Computed values

Within r²SCAN, the P21/c monoclinic phase of Hf₀.₅Zr₀.₅O₂ with Ba dopants at 6.25% of cation sites and charge-neutralizing O vacancies at 3.12% of sites (unstressed, disorder represented by a single Hf₁₅Zr₁₅Ba₂O₆₂ quasirandom cell) (remark: not checked against measurements) is found to have a shortest axis of the pseudocubic unit cell of 5.120 Å, an intermediate axis length of the pseudocubic unit cell of 5.271 Å and a longest pseudocubic lattice constant of 5.319 Å.